Task: estimate the r2SCAN+rVV10 result for a freestanding (101)-oriented HfO2 thin film 6 cation layers thick, cut from the ferroelectric orthorhombic Pca2_1 phase (spontaneous polarization along c, (1×2) supercell, 1 O²⁻/73 Å² shifted from the − face to the + face) (remark: not checked against measurements; the k-mesh can miss a band edge).
Answer: electron affinity E_vac − EC (bulk EC, surface with positive bound polarization charge) 2.10 eV and electron affinity of the P− face measured from the bulk EC 1.83 eV

Task: estimate the one-shot HSE06 on r2SCAN+rVV10 orbitals and geometries result for a free-standing (112) film of 12 cation layers cut from tetragonal (P42/nmc) ZrO2 (indexed on a 3.6 × 3.6 × 5.2 Å cell, bare) (remark: not checked against measurements; the k-mesh can miss a band edge).
Answer: depth of the bulk conduction band minimum below the mean vacuum level of the two faces 2.01 eV